Computed values

[DD-PBE0 on HSE06 geometries] rutile titanium dioxide (space group P42/mnm, no. 136), iron-for-titanium substitution, charge -1, spin 5/2, about D2h symmetry, nucleus: Ti with 6 O at 1.90 to 2.05 Å, 3.51 Å from the atom with the most spin, mean of 4 alike (remark: not checked against measurements): quadrupole coupling eQVzz/h of ⁴⁷Ti = -14.2 MHz